NaLiNbSe2 in No. 156 by PBE -> ΔH_f -0.7 eV atom⁻¹
β-trisilicon tetranitride in No. 176, at p = 5 GPa by r2SCAN -> m_h* (harmonic average over directions) 0.996 mₑ
Pb2BiTaO6 in No. 148 by SevenNet-0 (machine-learned potential) -> frequency of the lowest Γ-point optical mode (negative values denote imaginary frequencies) -40.42 cm⁻¹
MgCu6Zn in No. 123, biaxially strained by -0.8% in the (110) plane by PBEsol -> N(E) within ~0.2 eV of E_F 0.291 states/eV per atom, elastic strain energy 1.350 meV atom⁻¹, average in-plane stress (σ_xx + σ_yy)/2 (tensile > 0) -1.934 GPa
WV3O8 in No. 65 by SevenNet-l3i5 (machine-learned potential) -> frequency of the lowest Γ-point optical mode (negative values denote imaginary frequencies) -578.3 cm⁻¹
wurtzite magnesium telluride, biaxially strained by -3% in the (0001) plane by PBE -> elastic strain energy 12.29 meV atom⁻¹, average in-plane stress (σ_xx + σ_yy)/2 (tensile > 0) -1.926 GPa
ferroelectric lithium metaniobate in No. 161, biaxially strained by +3% in the (0001) plane by LDA -> frequency of the lowest Γ-point optical mode (negative values denote imaginary frequencies) 135.1 cm⁻¹
PtNi4Cu5 in No. 123 by rev-vdW-DF2 -> total magnetic moment per atom 0.1 μB/atom